Simulation summary

Q: What does PBE0-D3(BJ)/SMD//B3LYP-D4 give for the aqueous cleavage of the Hf-N bond of Hf(OH)3-NH2 (a cluster model of the oxidised surface of a nitride of Hf) by HF2⁻ (3 further explicit waters, etchant at 1 mol/L, a path on which the metal first binds the new group) (remark: this method missed its lab check; includes the metal's uptake of water; the metal may hold too few waters)?
A: The free energy of the product complex with respect to the isolated reactants at 25 °C is -156.6 kJ mol⁻¹.

Q: What does r²SCAN-D4/SMD//B3LYP-D4 with 12 explicit outer waters give for the ionization equilibrium [Au(C₃H₃O₄)(OH)]⁻ ⇌ H⁺ + [Au(C₃H₂O₄)(OH)]²⁻ in water (ligand, in any protonation state: malonate) (remark: the same calculation in ωB97M-V/SMD missed its lab check; the method's mean absolute error on like measurements is 2.6 log units)?
A: The pK_a at 25 °C is 1.2.

Task: estimate the HSE06 result for the N_O-N_O complex in hexagonal lanthanum(III) oxide (charge -1, spin 1/2, on the O site with 6 La at a mean 2.73 Å and the O site with 4 La at a mean 2.39 Å, about Cs symmetry, nucleus: La with 6 O at 2.37 to 2.76 Å and 1 N at 2.75 Å, 2.75 Å from the atom with the most spin) (remark: this charge is never the stable one; the isotropic part lacks core polarization).
Answer: eigenvalue of the ¹³⁹La hyperfine interaction tensor with the smallest absolute value -16.4 MHz, intermediate-magnitude principal value of the HFC tensor A(¹³⁹La) -20.1 MHz and lanthanum-139 principal hyperfine constant Azz (largest in magnitude) -24.9 MHz

Q: What does r²SCAN on HSE06 geometries give for the Zr_Al-Ca_Al complex in α-aluminium oxide (R3̄c) (charge +1, spin 1/2, about C1 symmetry, nucleus: Al with 6 O at 1.79 to 2.19 Å, 2.19 Å from the atom with the most spin) (remark: the isotropic part lacks core polarization)?
A: The isotropic ²⁷Al HFCC is -17.7 MHz and the b(²⁷Al) = (A∥ − A_iso)/2 is 0.34 MHz.

Task: estimate the HSE06 result for the Fᵢ-Cl_C complex in 4H-carborundum (4H polytype, charge -1, spin 1/2, on the hexagonal site of C, about C1 symmetry, nucleus: Si with 3 C at 1.83 to 1.84 Å, 1 Cl at 2.53 Å and 2 Si at 2.64 Å, with the most spin) (remark: the isotropic part lacks core polarization).
Answer: ²⁹Si principal hyperfine coupling constant (smallest in magnitude) -43.5 MHz, median-magnitude eigenvalue of A(²⁹Si) -43.6 MHz and silicon-29 hyperfine interaction along the principal axis of strongest coupling -184 MHz

Q: What does B2GP-PLYP-D3(BJ)//ωB97X-D3(BJ) give for the gas-phase dissociation MnEt(CO)4 → Mn(CO)4 + C2H5 (remark: not checked against measurements; a ground state's spin is unsure; spin-contaminated)?
A: The BDE(0 K) is 3.23 eV.

Q: What does r²SCAN give for an O atom (of a hydroxyl; neighbours Zn at 2.06 Å (which has 4 O), In at 2.08 Å (5 O), Zn at 2.14 Å (5 O); H at 1.037 Å; 1.04 Å from the defect) at interstitial H (charge +1; as a hydroxyl; nearest metals In at 2.4 Å, Zn at 2.4 Å, Zn at 2.5 Å, Zn at 2.6 Å and Zn at 2.7 Å) in amorphous In-Ga-Zn oxide (In:Ga:Zn = 2:1:3) (remark: not checked against measurements; a learned potential made the glass; without the cell's charged background, about 0.2 eV higher per unit of positive charge; with the core hole its sign may differ)?
A: The ΔEB(O 1s, initial state) with respect to the pristine-film O average is 0.57 eV and the O 1s binding energy shift in the initial-state approximation, relative to the same atom without the defect is 0.83 eV.

Task: estimate the PBEsol on HSE06 geometries result for a Tc_Zr center in monoclinic zirconium oxide (P2₁/c) (charge -3, spin 1, about C1 symmetry, nucleus: O with 1 Tc at 2.07 Å and 3 Zr at 2.09 to 2.25 Å, 2.07 Å from the atom with the most spin) (remark: this charge is never the stable one; the ground state is unsure).
Answer: ¹⁷O isotropic hyperfine coupling constant -3.36 MHz, ¹⁷O dipolar hyperfine coupling T (A∥ = a_iso + 2T) 2.79 MHz, oxygen-17 quadrupole coupling constant (QCC) -1.96 MHz and net unpaired spin inside the atomic Voronoi polyhedron 0.076 electrons

Q: What does r²SCAN give for an O-vacancy defect near the SiO₂/Si₀.₂₅Ge₀.₇₅(001) interface, Si₀.₂₅Ge₀.₇₅ strain-free (0.1 Å into the Si0.25Ge0.75 from interface 1, total charge 0, reaction: Si-Si + H2 → Si-H + H-Si) (remark: one path at one site in one model; may include a change elsewhere in the stack; not checked against measurements)?
A: The relative energy of the transition state (zero: separated neutral site and H₂ gas molecule) is 2.31 eV and the final-state energy relative to the isolated neutral site and gas-phase H₂ is 0.31 eV.

Task: estimate the PBEsol on HSE06 geometries result for the Hᵢ-Ti_Al complex in aluminium nitride (charge -2, spin 1, about Cs symmetry, nucleus: Ti with 1 H at 1.76 Å and 4 N at 2.11 to 2.19 Å, part of the defect and with the most spin).
Answer: net unpaired spin inside the atomic Voronoi polyhedron 1.327 electrons

Task: estimate the ωB97X-D3(BJ) result for the reactant complex of the gas-phase oxidative addition MoHCp(CO)2 + HI → MoH2CpI(CO)2 (singlet).
Answer: entropy change from the isolated reactants at 298 K and 1 bar -140.3 J/(mol K) and sum of Hirshfeld charges on the atoms of the first reactant -0.19 e

Q: What does r²SCAN+rVV10 on rev-vdW-DF2 geometries give for an ordered monolayer of the carboxylic acid C7H6O2 (R-COOH → RCOO* + ½ H2, R = phenyl) on bare (110)-oriented NiAl surface (4.33 molecules per nm², 2 per cell) (remark: not checked against measurements)?
A: The energy change per molecule on reaction of the gas with the uncoated surface (negative if energy is released) is -1.92 eV and the work function of the surface without the monolayer is 4.86 eV.

Task: estimate the r²SCAN+rVV10 result for the band of the rock of CH2 bonded to C and Si (mixed with the rock of CH3 bonded to C; rock of CH2 bonded to two C; the higher in wavenumber of 2 such; one mode per cell) at the reacting site after the step O-H* + Si(nPr)Cl3 → O-Si(nPr)Cl2* + HCl on hydroxylated (1̄11) surface of monoclinic HfO₂ with 2.3 terminal OH/nm² and 2.3 bridging OH/nm² (1.3 nm² cell) (remark: such values missed their lab check in r2SCAN+rVV10; the product may have lower forms).
Answer: wave number (harmonic) 820 cm^-1

Task: estimate the r²SCAN result for an O atom (bonded to 1 In and 3 Zn; to 1 In and 2 Zn without the defect; 3.41 Å from the defect) at an O vacancy (charge 0; the missing O was bonded to 1 In, 2 Ga and 1 Zn; nearest metals In at 1.6 Å, Ga at 2.0 Å, Zn at 2.1 Å, Ga at 2.2 Å and Zn at 3.6 Å) in non-crystalline In–Ga–Zn oxide with [In]:[Ga]:[Zn] = 1:3:2 (remark: not checked against measurements; a learned potential made the glass; with the core hole its sign may differ).
Answer: ΔEB(O 1s, initial state) with respect to the pristine-film O average 0.05 eV and O 1s binding energy shift in the initial-state approximation, relative to the same atom without the defect -0.04 eV

Q: What does transition-state theory on RPBE with r²SCAN+rVV10's prefactor give for a single Sn atom adsorbed at the B step edge (triangular microfacet) of Au(111) (remark: the same calculation in r2SCAN+rVV10 missed its lab check on barriers)?
A: The edge-diffusion jump rate per path along the base of the step at 25 °C is 2.4e+08 s⁻¹, the edge-diffusion jump rate per path along the base of the step at 100 °C is 1.4e+09 s⁻¹, the edge-diffusion jump rate per path along the base of the step at 250 °C is 1e+10 s⁻¹ and the edge-diffusion jump rate per path along the base of the step at 400 °C is 3.1e+10 s⁻¹.

Task: estimate the HSE06 result for the Sn_C-N_C complex in diamond (carbon) (in its lowest form at each charge).
Answer: formation energy change ΔE_form at the VBM for defect charge -1 and a -1.5% hydrostatic change in cell volume 811 meV, formation energy change ΔE_form at the VBM for defect charge -1 and a +1.5% hydrostatic change in cell volume -794 meV, strain-induced change in formation energy of the defect in charge state -1 with the Fermi level at the valence band maximum, most favourable orientation, (001) biaxial strain of -2% 1131 meV, strain-induced change in formation energy of the defect in charge state -1 with the Fermi level at the valence band maximum, most favourable orientation, (001) biaxial strain of +2% -2412 meV, formation enthalpy change of the defect in charge state -1 with uniaxial loading along [110] to -1% strain, preferred orientation, Fermi energy at the valence-band edge 178 meV and formation enthalpy change of the defect in charge state -1 with uniaxial loading along [110] to +1% strain, preferred orientation, Fermi energy at the valence-band edge -714 meV